{"compound": "HfO2", "space_group": "Pca21", "system": "Mg on Hf's site next to Ta on Hf's site, charge 0, spin 1/2, about C1 symmetry, nucleus: O with 3 Hf at 2.01 to 2.22 Å, 2.58 Å from the atom with the most spin", "method": "r2SCAN on HSE06 geometries", "remark": "this charge is never the stable one; the electron may be partly the host's own; in a test radical the isotropic part was over 25% off the all-electron value", "isotropic ¹⁷O hyperfine constant A_iso [MHz]": -16.8, "A_dip(¹⁷O) (A∥ = A_iso + 2A_dip) [MHz]": -14.9}